Calculated properties

## Ag2GaBSe4 (#82)
DFT (r2SCAN) results
calculated electronic band gap: 1.32 eV